Formula & Space group & Case & Method & Remark & Surface energy [J/m2] \\
\hline
CoPd (10-10) surface & No. 164 & film 4.6 angstroms in thickness & PET-OMat-S (machine-learned potential) & - & 1.68 \\
Rb2Hg2SnI4 & I4/mmm & (101) surface, 6.3 Å film & r²SCAN & - & 0.11 \\
VMnAl2 (110) surface & No. 216 & film 4.1 angstroms in thickness & r2SCAN+rVV10 & doubtful & 1.75 \\
AuAgIn (110) surface & No. 107 & film 9.0 angstroms in thickness & GGA-PBEsol & - & 0.71 \\
Cu2SnS3 (010) surface & No. 43 & film 5.7 angstroms in thickness & HSE & doubtful: it includes the strain energy of another functional's geometry & 0.45 \\
TaPd2 (010) surface & No. 71 & film 9.6 angstroms in thickness & rev-vdW-DF2 & doubtful: it includes the strain energy of another functional's geometry & 2.76 \\
Y2CuAl3 (11-20) surface & No. 156 & film 8.9 angstroms in thickness & PET-OMat-S (machine-learned potential) & - & 1.28 \\
AuAg8 (100) surface & No. 139 & film 17.2 angstroms in thickness & HSE & doubtful: it includes the strain energy of another functional's geometry & 0.94 \\
Au7Zn2Ga2 (010) surface & No. 44 & film 18.5 angstroms in thickness & r²SCAN & - & 0.60 \\
La2NiAu2 (010) surface & No. 12 & film 6.0 angstroms in thickness & GGA-PBEsol & - & 1.19 \\
ScTiCu4Al2 & I41/amd & (110) surface, 4.3 Å film & MACE-MPA-0 (machine-learned potential) & - & 1.47 \\
BaI4 (100) surface & No. 2 & film 11.5 angstroms in thickness & DFT-LDA & doubtful: it includes the strain energy of another functional's geometry & 0.20 \\